* TcH₃C₂O₂Cl₂ (No. 2): r²SCAN+rVV10 pressure coefficient of the band gap dE_g/dP -50.8 meV/GPa, calculated ∂Eg/∂(ln V) 0.68 eV, calculated dE_g^dir/d ln V 0.69 eV, log-log slope of magnetic moment versus volume 0.14, bulk modulus 13.5 GPa